With HSE06 ΔSCF, we obtain for an added P atom (bonded to 3 Si at 2.27 to 2.31 Å; 0.7 Å into the Si from the interface) at a Si dangling bond (backed by three Si) with P in place of the Si (charge 0; 0.7 Å into the Si from the interface) in a stack of Al<sub>2</sub>O<sub>3</sub>/Si(001) interface (remark: atoms' shifts narrowly missed their lab check; one small model of the interface) a P 2p3/2 peak position in binding energy (zero at the Si VBM, one-point experimental calibration) of 128.42 eV.
With DD-r2SCAN, we obtain for a complex of substitutional C on the Si site and a vacant O site (C<sub>Si</sub>–Va<sub>O</sub>) in alpha-quartz SiO<sub>2</sub> (net spin 0 μB at charge 0 and 1 μB at charge -1, in a metastable form at charge -1) a ΔQ (0/-1) of 5.49 amu^½ Å and a largest single-atom relaxation between charge states 0 and -1 of 0.58 angstrom.
Calculations on niobium carbide (NbC) (space group #225) (in tension along [111], other stresses relaxed) with DFT (r2SCAN) (remark: not checked against measurements; approximate; only a few wavevectors were tested) yield an ideal strength (true stress, limited by phonon instability) of 45.9 GPa and a tensile engineering strain at first instability of 11.2 %.
Calculations on N on O's site next to Ta on Hf's site in HfO2 (space group Pca21) (charge +1, spin 1/2, on the O site with 3 Hf at a mean 2.10 Å, about C1 symmetry, nucleus: O with 3 Hf at 2.03 to 2.16 Å, 2.68 Å from the atom with the most spin) with hybrid DFT (HSE06) (remark: the electron may be partly the host's own) yield an isotropic hyperfine parameter a for ¹⁷O of -11.9 MHz, a ¹⁷O dipolar hyperfine coupling T (A∥ = a<sub>iso</sub> + 2T) of -6.38 MHz, a ¹⁷O NQCC of 1.89 MHz, an asymmetry of the EFG tensor of 0.37, a spin-up minus spin-down electron count in the atom's Voronoi cell of 0.036 electrons and a s contribution to the site's PAW-sphere spin magnetisation of 0.002 electrons.